{"compound": "monoclinic LaAu2Al3 intermetallic", "space_group": "C2/m", "method": "DFT-r2SCAN", "density [g/cc]": 8.50, "energy relative to competing phases [meV/atom]": 32, "cohesive energy E_c [eV atom⁻¹]": 4.31, "DOS at E_F [per eV per atom]": 0.32}
{"compound": "tetragonal TiMn2Al5 intermetallic", "space_group": "I4/mmm", "method": "DFT-r2SCAN", "ΔE_f [eV atom⁻¹]": -0.39}
{"compound": "hexagonal platinum zinc boride (Pt3ZnB)", "space_group": "P-62m", "method": "DFT-r2SCAN", "density [g/cc]": 15.81, "energy relative to competing phases [meV/atom]": 84, "cohesive energy E_c [eV atom⁻¹]": 5.28, "DOS at E_F [per eV per atom]": 0.29}
{"compound": "monoclinic ThTi2O6 (thorium titanate)", "space_group": "C2/m", "method": "DFT-r2SCAN", "density [g/cc]": 6.07, "energy relative to competing phases [meV/atom]": 0, "cohesive energy E_c [eV atom⁻¹]": 7.21, "measured": "density 6.13 g/cm³ (synthetic, calcined hydroxides, X-ray diffraction)"}
{"compound": "Heusler Zn2AuCu (110)", "space_group": "Fm-3m", "method": "DFT-PBEsol", "work function [eV]": 4.84}
{"compound": "TiNiRh2", "space_group": "P4/mmm", "method": "DFT-r2SCAN", "remark": "the magnetic order is undecided", "net magnetization [μB per atom]": 0.00}
{"compound": "orthorhombic lanthanum germanide (La3Ge5)", "space_group": "Fdd2", "system": "(021) surface", "method": "DFT-r2SCAN", "γ_surf [J/m²]": 0.82}
{"compound": "cubic zirconium nitride (Zr2N)", "space_group": "Pn-3m", "system": "no spin", "method": "DFT-r2SCAN", "density [g/cc]": 5.63, "cohesive energy E_c [eV atom⁻¹]": 6.22, "DOS at E_F [per eV per atom]": 1.036}
{"compound": "trigonal Y2O2Se (yttrium oxyselenide)", "space_group": "P-3m1", "method": "DFT-HSE06", "calculated E_g [eV]": 3.21}
{"compound": "tetragonal SmNi2Sn2 intermetallic", "space_group": "P4/nmm", "method": "RPBE", "E_ads(S) from RPBE [eV]": -2.20}
{"compound": "monoclinic barium chromium nitride (Ba5CrN5)", "space_group": "C2/m", "method": "DD-r2SCANH with spin-orbit coupling", "calculated E_g [eV]": 0.53}
{"compound": "orthorhombic ordered Hf0.5Ti1.5N", "space_group": "Amm2", "system": "native N interstitial (N(i))", "method": "DFT-r2SCAN", "binding energy E_b of one inserted N atom [eV]": 2.93, "excess volume of the cell with one added N atom over the pristine cell [Å³]": 1.6, "Δμ_tot of the cell upon incorporation of a single N atom [μB]": 0.00}
{"compound": "triclinic strontium zinc zirconium oxide (SrZnZr7O16)", "space_group": "P1", "method": "r2SCAN0", "remark": "without LO-TO splitting", "highest phonon wavenumber at q = 0 (without LO–TO splitting) [cm⁻¹]": 830}
{"compound": "tetragonal TlGaSe2 (thallium gallium diselenide)", "space_group": "I4/mcm", "method": "r2SCANh", "ΔE_f [eV atom⁻¹]": -0.71}
{"compound": "tetragonal Cu2AgSbSe4", "space_group": "I-42m", "method": "DFT-HSE06", "calculated E_g [eV]": 0.45}
{"compound": "rhombohedral As2Te2S", "space_group": "R-3m", "method": "r2SCAN+rVV10", "net magnetization [μB per atom]": 0.00}
{"compound": "orthorhombic zinc silicon nitride", "method": "a search for surface states (r2SCAN)", "remark": "may differ on a face or cut of like energy", "surface band gap (semilocal DFT) [eV]": 2.50}
{"compound": "YMn4Si2", "space_group": "Cmmm", "method": "DFT-r2SCAN", "average volume per atom [A^3/atom]": 15.6}
{"compound": "rhombohedral BaSeF6", "space_group": "R-3m", "method": "r2SCAN+rVV10", "bulk modulus B [GPa]": 61}
{"compound": "monoclinic InB3O6", "space_group": "C2", "method": "DFT-HSE06", "calculated E_g [eV]": 5.29}
{"compound": "La2ZnTiO6", "space_group": "P21/c", "method": "DFT-r2SCAN", "density [g/cc]": 6.54, "energy relative to competing phases [meV/atom]": -2, "cohesive energy E_c [eV atom⁻¹]": 6.37}
{"compound": "orthorhombic IrB2 (iridium diboride)", "space_group": "Pmmn", "system": "dilute-limit Co incorporation", "method": "DFT-r2SCAN", "enthalpy of solution of Co [eV]": -0.34, "solution energy of Co at the solubility limit [eV]": 0.24, "ΔV per Co atom [Å³]": -4.9}
{"compound": "ZnNi9O10", "space_group": "P-1", "method": "r2SCAN+U", "average volume per atom [A^3/atom]": 9.2}
{"compound": "trigonal Ta2CTe2", "space_group": "P3m1", "method": "vdW-DF-cx", "average volume per atom [A^3/atom]": 19.3}